DFT results

We ran r²SCAN on (211) cleavage of FeAl (space group Pm-3m) (remark: this method missed its lab check; a lower, probably false magnetic state was set aside; leaves out plastic flow and lattice trapping) and found that its minimum Griffith mode-I fracture toughness over crack-front directions is 1.28 MPa m^0.5 and its highest mode-I Griffith critical stress intensity KG among all crack-front directions is 1.33 MPa m^0.5.